SnGe₄STe₂Se₂ (No. 6) | DFT-PBEsol | mean interatomic distance between selenium and its 3 nearest neighbouring atoms: 2.646 Å | mean interatomic distance between tellurium and its 3 nearest neighbouring atoms: 2.841 Å